DFT results

| crystal | symmetry | functional | electron effective mass [m_0] |
|---|---|---|---|
| tetragonal ordered Mg0.2Zn0.8Te | I-4m2 | DFT-HSE06 | 0.13 |